Simulation summary

| crystal | case | method | remark | ¹⁷O quadrupolar coupling constant C_Q [MHz] |
|---|---|---|---|---|
| InGaZnO4 in the amorphous state | O atom (bonded to 1 Ga and 3 Zn at 1.82 to 2.16 Å), no defects, quench #5 | r²SCAN with semicore states | such values missed their lab check; a learned potential made the glass | -2.37 |